Simulation summary

KCu4Sb2 (space group R-3m), r2SCAN structure | r2SCAN + spin-orbit coupling + Boltzmann transport with a constant mean free path (remark: the same calculation in r2SCAN missed its lab check; the mean Hall coefficient's sign depends on the scattering that is assumed; so anisotropic that a polycrystal's value can lie far from the mean; numerically unsure, as it hardly conducts in one direction) | ordinary weak-field Hall coefficient at 295 K (negative if electron-like) (field along a) 18.5 ×10⁻¹⁰ m³/C | ordinary weak-field Hall coefficient at 295 K (negative if electron-like) (field along c) 5.84 ×10⁻¹⁰ m³/C | ordinary weak-field Hall coefficient at 295 K (negative if electron-like) (averaged over directions) 14.2 ×10⁻¹⁰ m³/C
Si substituting for Al at the coincidence interface of RuAl(110) with Si-terminated 3C-SiC(111), substituting for Al 1.4 Å from the interface plane, one solute atom per 1.64 nm², matched at 13:20 surface cells, rotated by 16.1°, SiC strained by 0.8% and -1.3% | DFT-r2SCAN (remark: not checked against measurements; an idealized interface, with no sites tried inside the SiC; the host has moments that may be an artifact) | segregation energy from a substitutional site in bulk RuAl (negative if bound) -0.19 eV
amorphous InGaZnO$_{4}$ cooled from the melt at 3 K/ps, metal atom (of those within 4 Å) whose 1s level changes most at interstitial H (charge +1) | LAK ΔSCF on r2SCAN geometries (remark: not checked against measurements; a learned potential made the glass; some sites include a lasting rearrangement of the glass) | scatter (1σ) of the core-level Ga 2p binding-energy shift (over 5 sites where that is Ga) 0.26 eV | scatter (1σ) of the core-level In 3d binding-energy shift (over 15 sites where that is In) 0.24 eV
AlH(CH3)2Cl* + RuCl3* → Al(CH3)2Cl* + RuHCl3* step on the (100) surface of RuAl with Al termination | r2SCAN+rVV10//rev-vdW-DF2 (remark: this method puts whole depositions too far uphill; a bond is so stretched that an adsorbate may be little more than its pieces) | reaction energy (each species adsorbed separately) -0.67 eV